Simulation summary

Task: estimate the LDA result for orthorhombic Ga5Al3NSb7 in Pmm2, No. 25.
Answer: density of states within about 0.4 eV of the Fermi level 0.158 states/eV per atom